First-principles data

Compound & Space group & Case & Method & Result & experimental value \\
\hline
Sn2RhLa & Cmcm, no. 63 & - & r²SCAN+SOC & DOS near EF (about ±0.2 eV) 0.448 states/eV per atom & - \\
Hf5C4N(010) slab & Immm, no. 71 & 9.2 Å film & r2SCAN & DOS near EF (about ±0.2 eV) 0.182 states/eV per atom & - \\
Ni2Co5Fe & I4/mmm, no. 139 & - & WC & DOS near EF (about ±0.2 eV) 1.168 states/eV per atom; spin polarization near EF -74.24 %; largest on-site spin moment 2.585 Bohr magnetons & - \\
NiSe & P-3m1, no. 164 & 2D sheet, 2 layers & BEEF-vdW & DOS near EF (about ±0.2 eV) 0.956 states/eV per atom & - \\
Ru4NbHf5(110) slab & P4/mmm, no. 123 & 9.1 Å film & HSE06 & DOS near EF (about ±0.2 eV) 0.461 states/eV per atom & - \\
Y2Mg6Ca(10-10) slab & P6/mmm, no. 191 & 15.6 Å film & r2SCAN & DOS near EF (about ±0.2 eV) 1.047 states/eV per atom & - \\
SrAgIn2 & R-3m & (11-20) surface, 7.0 Å film & r2SCAN & DOS near EF (about ±0.2 eV) 0.537 states/eV per atom & - \\
SnRhLa(10-10) slab & P-62m, no. 189 & 19.3 Å film & PBEsol & DOS near EF (about ±0.2 eV) 0.720 states/eV per atom & - \\
CrTi2Zr2N5 & I4/mmm, no. 139 & - & r²SCAN+rVV10 & DOS near EF (about ±0.2 eV) 0.391 states/eV per atom; spin polarization near EF 7.63 %; largest on-site spin moment 2.748 Bohr magnetons & - \\
Ga2AgPt2(100) slab & P4/mbm, no. 127 & 7.4 Å film & TASK & DOS near EF (about ±0.2 eV) 0.277 states/eV per atom & - \\
Y2Nb2C3 & C2/m & (110) surface, 9.7 Å film & optB86b-vdW & DOS near EF (about ±0.2 eV) 0.530 states/eV per atom & - \\
WTiB2 & Pmc21, no. 26 & - & r²SCAN+SOC & DOS near EF (about ±0.2 eV) 0.173 states/eV per atom & - \\
Ga3NiY3Si2(10-10) slab & P-62m, no. 189 & 11.8 Å film & HSE06 & DOS near EF (about ±0.2 eV) 0.222 states/eV per atom & - \\
Ta2PtS4Se2 & C2/m, no. 12 & 2D sheet, 2 layers & LDA & DOS near EF (about ±0.2 eV) 0.171 states/eV per atom & - \\
RhCa2N2(001) slab & I4/mmm, no. 139 & 18.4 Å film & optB88-vdW & DOS near EF (about ±0.2 eV) 0.768 states/eV per atom & - \\
Pd2Ge(101) slab & I4/mmm, no. 139 & 13.3 Å film & PBEsol & DOS near EF (about ±0.2 eV) 0.289 states/eV per atom & - \\
Al2La8Ge(001) slab & C2/m, no. 12 & 13.4 Å film & r2SCAN & DOS near EF (about ±0.2 eV) 0.946 states/eV per atom & - \\
1T-NbTe2 & P-3m1 & sheet, 2 layers & r2SCAN & DOS near EF (about ±0.2 eV) 0.596 states/eV per atom & - \\
ZrHfAsP(11-20) slab & P-3m1, no. 164 & 5.5 Å film & HSE06 & DOS near EF (about ±0.2 eV) 0.299 states/eV per atom & - \\
Zn4AuPd3(110) slab & P4/mmm, no. 123 & 6.1 Å film & HSE06 & DOS near EF (about ±0.2 eV) 0.265 states/eV per atom & - \\
CrHf2N3 & I4/mmm, no. 139 & - & r2SCAN & DOS near EF (about ±0.2 eV) 0.258 states/eV per atom; spin polarization near EF 8.16 %; largest on-site spin moment 2.870 Bohr magnetons & - \\
NbBSe & R-3m, no. 166 & 2D sheet, 2 layers & r²SCAN+D3(BJ) & DOS near EF (about ±0.2 eV) 0.216 states/eV per atom & - \\
U3Si & I4/mcm & (101) surface, 9.7 Å film & HSE06 & DOS near EF (about ±0.2 eV) 1.178 states/eV per atom & - \\
Ca2In2Bi3 & C2/m & (110) surface, 8.7 Å film & EV93 & DOS near EF (about ±0.2 eV) 0.577 states/eV per atom & - \\
Al3CuRu2(001) slab & Pmma, no. 51 & 12.6 Å film & PBEsol & DOS near EF (about ±0.2 eV) 0.642 states/eV per atom & - \\
L21 GaNi2Sc(110) slab & - & 8.4 Å film & BEEF-vdW & DOS near EF (about ±0.2 eV) 0.691 states/eV per atom & - \\
AlTa2C MAX phase(11-20) slab & P63/mmc, no. 194 & 7.7 Å film & vdW-DF3-opt1 & DOS near EF (about ±0.2 eV) 0.685 states/eV per atom & - \\
LaCuRhGe2 & I-4m2 & (100) surface, 4.2 Å film & r2SCAN & DOS near EF (about ±0.2 eV) 0.435 states/eV per atom & - \\
NiRuScSi2(100) slab & I-4m2, no. 119 & 9.6 Å film & HSE12s & DOS near EF (about ±0.2 eV) 0.301 states/eV per atom & - \\
AuRu2Sc3 & P4/mmm, no. 123 & - & r2SCAN & DOS near EF (about ±0.2 eV) 0.368 states/eV per atom & - \\
Cr2As & P4/nmm & - & r2SCAN & DOS near EF (about ±0.2 eV) 0.994 states/eV per atom; spin polarization near EF 62.51 %; largest on-site spin moment 3.519 Bohr magnetons & ordered moment = 0.4 μB (Cu2Sb type, for Cr, site M(I)) \\
Hf3Co2Si4 & C2/m, no. 12 & - & HSE06 & DOS near EF (about ±0.2 eV) 0.345 states/eV per atom & - \\